Calculated properties

Task: estimate the r²SCAN result for Sn₄Ni₃ (C2/m, No. 12) (Ni₃Sn₄-type, b < c < a setting, monoclinic angle β = 105°, [100] uniaxial tension under relaxed lateral and shear stresses).
Answer: interatomic distance of the most elongated Ni-Sn neighbor pair at 0% strain in tension 2.746 Å, interatomic distance of the most elongated Ni-Sn neighbor pair at 1% strain in tension 2.760 Å, interatomic distance of the most elongated Ni-Sn neighbor pair at 2.5% strain in tension 2.786 Å, interatomic distance of the most elongated Ni-Sn neighbor pair at 5% strain in tension 2.842 Å, interatomic distance of the most elongated Ni-Sn neighbor pair at 7.5% strain in tension 2.911 Å and interatomic distance of the most elongated Ni-Sn neighbor pair at 10% strain in tension 3.014 Å